MoO2F adsorbed on Mo(111)
functional: rev-vdW-DF2
shortest adsorbate-surface Mo-Mo bond length: 2.48 angstrom
nearest-neighbour F_ads–Mo_surf distance: 2.03 angstrom
nearest-neighbour O_ads–Mo_surf distance: 2.03 angstrom
length of the Mo–F bond in the adsorbed state: 2.19 angstrom
d_max(Mo-O) within the adsorbate: 2.00 angstrom